r2SCAN+U predicts that W2CrAlO8 [P2/c, No. 13] has an electron density-of-states effective mass of 5.5 m_e, a conduction band effective density of states Nc at 300 K of 3.2e+20 per cm³, an energy of the next same-spin conduction band above the lowest conduction band of 0.13 eV, an effective hole mass of 16 m_e, a density of states effective mass of holes of 9.4 m_e and a valence band effective density of states Nv at 300 K of 7.2e+20 per cm³.
r2SCAN+U shifted to the HSE06 gap predicts that Mn3O4 [I41/a] has a zero-frequency electronic refractive index of 2.19, an optical permittivity ε_opt of 4.81, a n(589 nm) of 2.31, a long-wavelength birefringence of 0.184, a Δn(589 nm) of 0.226 and an Abbe number of 11. In the lab, Mn3O4 (I41/amd) shows a refractive index of 2.46. In the lab, Mn3O4 (hausmannite, I41/amd) shows a size of the birefringence of 0.31 (at 589 nm, uniaxial negative).
DFT-r2SCAN predicts that Au4AgTi [Pmmm, No. 47] has a Ti-projected spin moment magnitude from a calculation with spin-orbit coupling of 0.66 Bohr magnetons and a net spin moment μS from a spin-orbit calculation of 0.85 μB per formula unit.
r2SCAN+U predicts that La2ZnMnO6 [C2/m] has a magnetization M of 0.00 μB/atom.
DFT-r2SCAN gives LiTaO2 [P63/mmc] an avg. Bader vol. (Li) of 2.9 Å^3, an avg. Bader vol. (Ta) of 11.3 Å^3 and an avg. Bader vol. (O) of 11.9 Å^3.
DFT-r2SCAN gives GaZn2Co5B2 [P4/mbm, No. 127] a magnitude of CQ(Ga) of 9.33 MHz, a maximum gallium nuclear quadrupole resonance (NQR) frequency of 4.66 MHz, a principal EFG component Vzz at the B site of 0.43 ×10²¹ V/m², an EFG asymmetry parameter η at the B site of 0.50, a magnitude of CQ(B) of 0.423 MHz and a maximum boron nuclear quadrupole resonance (NQR) frequency of 0.220 MHz.
r2SCAN+rVV10 gives C24H20N2O10 [P1, No. 1] a mean atoms-in-molecules (AIM) charge on C of 0.41 e, a mean atoms-in-molecules (AIM) charge on H of 0.26 e, a mean atoms-in-molecules (AIM) charge on O of -1.24 e and a mean atoms-in-molecules (AIM) charge on N of -1.36 e.
r2SCAN+rVV10 gives C16H16O4S [P-1, No. 2] an E_hull of 175 meV/atom, an atomization energy per atom of 4.98 eV per atom and a ρ_calc of 1.50 g/cc.
r2SCAN+rVV10 predicts that C20H15FN2O2 [P-1, No. 2] has a splitting of the top two valence bands of 0.01 eV.
r2SCAN+U predicts that Cr2Tl3LiCl9 [P-3m1, No. 164] has a formation enthalpy of -1.40 eV per atom.
DFT-r2SCAN predicts that ScY3Ge2C [Immm, No. 71] has a colour parameter L* of 74, an a* of -1, a b* of 6 and a chroma in the CIE L*a*b* colour space of 6.
DFT-r2SCAN gives MoSc2 [P4/nmm, No. 129] a Drude plasma energy ħΩ_p of 2.75 eV, an RMS Fermi velocity of 2.88 ×10⁵ m/s, an interconnect figure of merit ρλ of 19.9 ×10⁻¹⁶ Ω m², a minimum unscreened plasma frequency of 1.90 eV, a maximum plasma frequency of 3.09 eV and a resistivity–mean free path product along the best axis of 16.2 ×10⁻¹⁶ Ω m².
r2SCAN+rVV10 predicts that InPbCaCl5 [C2/c, No. 15] has a 3p orbital population per Cl atom (occupied states) of 5.6 and a centroid of the occupied Cl 3p PDOS (E_VBM = 0) of -2.55 eV.
DFT-r2SCAN predicts that the Mössbauer hyperfine parameters of 99Ru in RuNbZr2 [P4/mmm, No. 123] has a Ru isomer shift relative to Ru metal of -0.04 mm/s, a Ru Mössbauer quadrupole coupling constant e²qQ of -0.16 mm/s, a principal EFG component Vzz at the Ru site of -2.01 ×10²¹ V/m² and an EFG asymmetry parameter η at the Ru site of 0.00.
DFT-r2SCAN predicts that Zr7As2P2 [Imm2, No. 44] has a reflectivity for light of wavelength 450 nm of 44 %, a reflectivity for light of wavelength 550 nm of 45 %, a reflectivity for light of wavelength 633 nm of 50 % and a reflectivity for light of wavelength 650 nm of 52 %.
DFT-r2SCAN gives RhTcNaP2 [I-4m2, No. 119] a V/N of 15.7 Å3/atom.
DFT-r2SCAN predicts that Rh3MgLa2Si4 [P-4m2, No. 115] has an abs. cross section per particle volume (small sphere in water, 400–700 nm) of 22 μm²/μm³ and an abs. cross section per particle volume (small sphere in water, 700–1350 nm) of 6.7 μm²/μm³.
DFT-r2SCAN gives AlTaB4 [Immm, No. 71] a colour parameter L* of 74, an a* of 2, a b* of 3 and a chroma in the CIE L*a*b* colour space of 4.
r2SCAN+rVV10 shifted to the HSE06 gap gives C14H10ClNO2 [P-1, No. 2] a zero-frequency electronic refractive index of 1.79, an optical permittivity ε_opt of 3.21, a n(589 nm) of 1.84, a long-wavelength birefringence of 0.254, a Δn(589 nm) of 0.280 and an Abbe number of 23.
DFT-r2SCAN predicts that PaCe2Li3Se6 [C2/m, No. 12] has a shortest Li–Se bond length of 2.83 Å, a shortest Pa–Se bond length of 2.91 Å and a shortest Ce–Se bond length of 2.99 Å.
r2SCAN+rVV10 shifted to the HSE06 gap predicts that MgHgSe2 [C2/m] has a calculated offset of the absorption onset above the band gap of 0.46 eV, a photon energy at which the direct absorption coefficient reaches 10 μm⁻¹ of 3.06 eV, a direct absorption coefficient at 589 nm of 0.00 per μm and a theoretical maximum power conversion efficiency of a 0.5 μm thick solar cell from direct absorption of 14.0 %.
r2SCAN+U+rVV10 gives CrBiRbCl6 [C2, No. 5] a V/N of 31.3 Å3/atom.
DFT-r2SCAN gives InCu3BaS4 [Ama2, No. 40] a conduction-band effective mass of 0.27 m_e.
DFT-r2SCAN predicts that VPbKO4 [Pnma, No. 62] has a me*[001] of 2.9 m_e, an electron mass parallel to the b-axis of 5.7 m_e and an effective electron mass in the a direction of 8.3 m_e.